DFT results

Q: What does r²SCAN on HSE06 geometries give for a defect pair of a missing gallium atom and arsenic-site selenium in GaAs (charge -1, spin 1/2, about Cs symmetry, nucleus: As with 4 Ga at 2.45 to 2.47 Å, 4.16 Å from the atom with the most spin, mean of 2 alike) (remark: probably depends on the cell's size; rough, as it's sensitive to the k-mesh)?
A: The quadrupole coupling eQVzz/h of ⁷⁵As is 9.74 MHz.